First-principles data

## RbCd2As2H (space group I4mm)
r²SCAN with independent particles and r²SCAN's gap, where absorption reaches 1 per μm results
remark: by direct transitions alone, 0.21 eV above the indirect gap
photon energy at which absorption reaches 1 per μm: 1.00 eV